1. InGaZnO4 (amorphous, bare surface), Si atom (in a molecule with no bond to the surface; bonded to 3 H and Si; one of 2 alike) of intact adsorbed Si2H6, coverage 0.86 per nm²: PBEsol ΔSCF on r2SCAN+rVV10 geometries (remark: not checked against measurements; one small patch, and a learned potential made the glass; at best metastable, as a reacted form is lower) Si 2p3/2 binding energy shift relative to Si bonded to 3 H and Si in gas-phase Si2H6 -0.77 eV
2. bare Mo(110), Si atom (in H6NSi3; bonded to 2 H and N, and to 2 Mo of the surface; one of 3 alike) of reacted trisilylamine (split into H7NSi3 (on Mo) and 2 × H (on Mo)), coverage 0.89 per nm²: RPBE ΔSCF on r2SCAN+rVV10 geometries (remark: not checked against measurements; other products may be lower) vacuum-referenced Si 2p3/2 BE shift (adsorbate-free substrate's work function added) from the gas-phase SiH3(NSi2H6) value for Si with bonds to 3 H and N -2.54 eV
3. bare CoSi2(111), ending in a Si-Co-Si trilayer, Si atom (in C2H8NSi; bonded to 2 H and N, and to Co of the surface) of reacted SiH3(NMe2) (split into C2H8NSi (on Co and Si) and H (on Co and Si)), coverage 0.91 per nm²: RPBE ΔSCF on r2SCAN+rVV10 geometries (remark: not checked against measurements; other products may be lower) core-level Si 2p3/2 binding-energy shift (relative to Si bonded to 3 H and N in gaseous SiH3(NMe2), after adding the adsorbate-free surface's work function) -1.40 eV
4. bare Si(100), with buckled dimers (p(2×2)), Si atom (in Cl5Si2; bonded to 3 Cl and Si) of reacted Si2Cl6 (split into Cl5Si2 (on Si) and Cl (on Si)), coverage 0.85 per nm²: r2SCAN ΔSCF on r2SCAN+rVV10 geometries (remark: not checked against measurements; other products may be lower) Si 2p3/2 binding energy shift relative to Si bonded to 3 Cl and Si in gas-phase Si2Cl6 -1.30 eV, initial-state contribution to the Si 2p3/2 core-level shift relative to Si bonded to 3 Cl and Si in gas-phase Si2Cl6 0.23 eV, final-state contribution to the Si 2p3/2 core-level shift relative to Si bonded to 3 Cl and Si in gas-phase Si2Cl6 -1.53 eV
5. amorphous SiO2 surface at a coverage of 4.1 OH per nm², Si atom (in a molecule with no bond to the surface; bonded to 3 H and N) of intact adsorbed SiH3(NiPr2), coverage 0.69 per nm²: r2SCAN ΔSCF on r2SCAN+rVV10 geometries (remark: not checked against measurements; one small patch, and a learned potential made the glass; the surface is metastable, as it has a lower form; at best metastable, as a reacted form is lower) Si 2p3/2 binding energy shift relative to Si bonded to 3 H and N in gas-phase SiH3(NiPr2) 0.40 eV, initial-state part of the Si 2p3/2 shift (relative to Si bonded to 3 H and N in gaseous SiH3(NiPr2)) 1.00 eV, final-state (screening) part of the Si 2p3/2 shift (relative to Si bonded to 3 H and N in gaseous SiH3(NiPr2)) -0.60 eV
6. MgO(100) (clean surface), Si atom (bonded to 3 C and Cl) of intact adsorbed SiMe3Cl, coverage 0.71 per nm²: r2SCAN ΔSCF on r2SCAN+rVV10 geometries (remark: not checked against measurements; at best metastable, as a reacted form is lower) shift of the silicon 2p3/2 binding energy from that of silicon bonded to 3 C and one Cl in trimethylsilyl chloride vapour -0.45 eV, initial-state part of the Si 2p3/2 shift (relative to Si bonded to 3 C and Cl in gaseous SiMe3Cl) 0.41 eV, final-state (screening) part of the Si 2p3/2 shift (relative to Si bonded to 3 C and Cl in gaseous SiMe3Cl) -0.86 eV
7. (2×2)-O_hcp/Ru(0001) at θ_O = 0.25, Si atom (bonded to 2 H and 2 I, and to O of the surface) of intact adsorbed SiH2I2, coverage 0.99 per nm²: r2SCAN ΔSCF on r2SCAN+rVV10 geometries (remark: not checked against measurements; at best metastable, as a reacted form is lower) Si 2p3/2 CLS (reference: Si bonded to 2 H and 2 I in SiH2I2 gas, adsorbate-free surface WF added) -2.24 eV, initial-state component of the Si 2p3/2 chemical shift with respect to silicon bonded to 2 hydrogen and 2 iodine atoms in gaseous SiH2I2, after adding the work function of the surface before adsorption 0.04 eV, final-state (screening) part of the Si 2p3/2 shift (relative to Si bonded to 2 H and 2 I in gaseous SiH2I2, after adding the adsorbate-free surface's work function) -2.28 eV
8. adsorbate-free W (110) facet, Si atom (in H7NSi3; bonded to 3 H and N, and to 2 W of the surface) of reacted trisilylamine (split into H8NSi3 (on W) and H (on W)), coverage 0.88 per nm²: r2SCAN ΔSCF on r2SCAN+rVV10 geometries (remark: not checked against measurements; other products may be lower) vacuum-referenced Si 2p3/2 BE shift (adsorbate-free substrate's work function added) from the gas-phase SiH3(NSi2H6) value for Si with bonds to 3 H and N -1.74 eV, initial-state part of the Si 2p3/2 shift (relative to Si bonded to 3 H and N in gaseous SiH3(NSi2H6), after adding the adsorbate-free surface's work function) 1.28 eV, final-state (screening) part of the Si 2p3/2 shift (relative to Si bonded to 3 H and N in gaseous SiH3(NSi2H6), after adding the adsorbate-free surface's work function) -3.02 eV
9. adsorbate-free Ir (111) facet, Si atom (bonded to 2 F, and to 2 Ir of the surface) of intact adsorbed SiF2, coverage 0.98 per nm²: RPBE ΔSCF on r2SCAN+rVV10 geometries (remark: not checked against measurements) shift in Si 2p3/2 core ionisation energy (binding energy plus adsorbate-free surface work function) relative to silicon attached to 2 F in SiF2 gas -4.10 eV
10. adsorbate-free Cu (111) facet, Si atom (in C3H9Si; bonded to 3 C, and to 2 Cu of the surface) of the adsorbed product of the step SiMe3(NMe2) → SiMe3* + NMe2*, coverage 1.14 per nm²: RPBE ΔSCF on r2SCAN+rVV10 geometries (remark: not checked against measurements; the product may have lower forms) core-level Si 2p3/2 binding-energy shift (relative to Si bonded to N and 3 C in gaseous SiMe3(NMe2), after adding the adsorbate-free surface's work function) -1.59 eV
11. hydroxyl-covered monoclinic HfO2(-111) with OH densities of 2.3 nm⁻² (terminal) and 2.3 nm⁻² (bridging), Si atom (bonded to H and 3 N) of intact adsorbed SiH(NMe2)3, coverage 0.76 per nm²: r2SCAN ΔSCF on r2SCAN+rVV10 geometries (remark: not checked against measurements) core-level Si 2p3/2 binding-energy shift (relative to Si bonded to H and 3 N in gaseous SiH(NMe2)3) 0.37 eV, initial-state part of the Si 2p3/2 shift (relative to Si bonded to H and 3 N in gaseous SiH(NMe2)3) 1.36 eV, final-state (screening) part of the Si 2p3/2 shift (relative to Si bonded to H and 3 N in gaseous SiH(NMe2)3) -0.99 eV
12. Si0.5Ge0.5(100)-(2×1) with the dangling bond of every dimer atom saturated by one H, Si atom (in C3H9Si; bonded to 3 C, and to Si of the surface) of the adsorbed product of the step Si-H* + SiMe3(NMe2) → Si-SiMe3* + HNMe2, coverage 0.82 per nm²: PBEsol ΔSCF on r2SCAN+rVV10 geometries (remark: not checked against measurements; one random arrangement of the alloy; the product may have lower forms) Si 2p3/2 binding energy shift with respect to Si bound to one N and 3 C in gaseous (dimethylamino)trimethylsilane -1.36 eV
13. TiN(100) (clean surface), Si atom (bonded to 3 H and N, and to N of the surface) of intact adsorbed trisilylamine, coverage 0.86 per nm²: PBEsol ΔSCF on r2SCAN+rVV10 geometries (remark: not checked against measurements; at best metastable, as a reacted form is lower) vacuum-referenced Si 2p3/2 BE shift (adsorbate-free substrate's work function added) from the gas-phase SiH3(NSi2H6) value for Si with bonds to 3 H and N -2.58 eV
14. bare monoclinic ZrO2(-111), Si atom (in Cl2HSi; bonded to H and 2 Cl, and to O of the surface) of reacted SiHCl3 (split into Cl2HSi (on O and Zr) and Cl (on Zr)), coverage 0.75 per nm²: PBEsol ΔSCF on r2SCAN+rVV10 geometries (remark: not checked against measurements; other products may be lower) E_B(Si 2p3/2) − E_B(Si 2p3/2 of gaseous SiHCl3, site bonded to H and 3 Cl) -1.39 eV
15. bare NiSi(010), in the setting Pnma, whose b is the shortest axis, Si atom (bonded to 3 H and Cl, and to Si of the surface) of intact adsorbed SiH3Cl, coverage 0.89 per nm²: RPBE ΔSCF on r2SCAN+rVV10 geometries (remark: not checked against measurements; the thin slab distorts; the surface is metastable, as it has a lower form; partly dissociated, with a bond stretched by over 18%; at best metastable, as a reacted form is lower) vacuum-referenced Si 2p3/2 BE shift (adsorbate-free substrate's work function added) from the gas-phase SiH3Cl value for Si with bonds to 3 H and Cl -3.27 eV
16. bare NiAl(110), Si atom (bonded to O and 3 C) of intact adsorbed SiMe3(OMe), coverage 1.08 per nm²: RPBE ΔSCF on r2SCAN+rVV10 geometries (remark: not checked against measurements; the hole is probably overscreened in this small cell) core-level Si 2p3/2 binding-energy shift (relative to Si bonded to O and 3 C in gaseous SiMe3(OMe), after adding the adsorbate-free surface's work function) 0.13 eV
17. bare AlN(10-10), Si atom (in C3H9Si; bonded to 3 C, and to N of the surface) of reacted SiMe4 (split into C3H9Si (on Al and N) and CH3 (on Al)), coverage 1.08 per nm²: r2SCAN ΔSCF on r2SCAN+rVV10 geometries (remark: not checked against measurements; other products may be lower) core-level Si 2p3/2 binding-energy shift (relative to Si bonded to 4 C in gaseous SiMe4) 0.15 eV, initial-state part of the Si 2p3/2 shift (relative to Si bonded to 4 C in gaseous SiMe4) 1.43 eV, final-state (screening) part of the Si 2p3/2 shift (relative to Si bonded to 4 C in gaseous SiMe4) -1.28 eV
18. bare α-Al2O3(0001), Si atom (bonded to 4 F, and to O of the surface) of intact adsorbed SiF4, coverage 0.73 per nm²: PBEsol ΔSCF on r2SCAN+rVV10 geometries (remark: not checked against measurements; partly dissociated, with a bond stretched by over 18%; a bond of the surface opens) Si 2p3/2 BE shift from Si with 4 bonded F neighbors in SiF4 vapor -1.96 eV
19. β-Si3N4(0001) (6.0 NH2/nm², 6.0 NH/nm²), Si atom (in ClH2Si; bonded to 2 H and Cl, and to N of the surface) of the adsorbed product of the step N-H* + SiH2Cl2 → N-SiH2Cl* + HCl, coverage 0.67 per nm²: PBEsol ΔSCF on r2SCAN+rVV10 geometries (remark: not checked against measurements; the product may have lower forms) E_B(Si 2p3/2) − E_B(Si 2p3/2, Si bonded to 2 H and 2 Cl in SiH2Cl2 gas) -2.96 eV
20. bare GaN(10-10), Si atom (in C3H9Si; bonded to 3 C, and to N of the surface) of the adsorbed product of the step SiMe3(NMe2) → SiMe3* + NMe2*, coverage 1.01 per nm²: HSE06 ΔSCF on r2SCAN+rVV10 geometries (remark: not checked against measurements; the product may have lower forms) Si 2p3/2 binding energy shift with respect to Si bound to one N and 3 C in gaseous (dimethylamino)trimethylsilane -0.42 eV
21. adsorbate-free Rh (111) facet, Si atom (in H3NSi3; bonded to H and N, and to 3 Rh of the surface; one of 3 alike) of reacted trisilylamine (split into H3NSi3 (on Rh) and 6 × H (on Rh)), coverage 1.01 per nm²: RPBE ΔSCF on r2SCAN+rVV10 geometries (remark: not checked against measurements; other products may be lower) vacuum-referenced Si 2p3/2 BE shift (adsorbate-free substrate's work function added) from the gas-phase SiH3(NSi2H6) value for Si with bonds to 3 H and N -2.43 eV
22. adsorbate-free cubic-phase TaN(100) with structural distortion, Si atom (in C3H9Si; bonded to 3 C, and to N of the surface) of reacted SiMe3(NMe2) (split into C3H9Si (on N) and C2H6N (on Ta)), coverage 0.65 per nm²: r2SCAN ΔSCF on r2SCAN+rVV10 geometries (remark: not checked against measurements; the thin slab distorts; the surface is metastable, as it has a lower form; the slab is probably too thin, so it may be 0.4 eV off; other products may be lower) core-level Si 2p3/2 binding-energy shift (relative to Si bonded to N and 3 C in gaseous SiMe3(NMe2), after adding the adsorbate-free surface's work function) -1.13 eV, initial-state part of the Si 2p3/2 shift (relative to Si bonded to N and 3 C in gaseous SiMe3(NMe2), after adding the adsorbate-free surface's work function) 0.94 eV, final-state (screening) part of the Si 2p3/2 shift (relative to Si bonded to N and 3 C in gaseous SiMe3(NMe2), after adding the adsorbate-free surface's work function) -2.07 eV